DFT results

Rh [#225], (110)-oriented surface, unreconstructed by PBEsol (remark: not checked against measurements) → surface energy 2.9 J/m²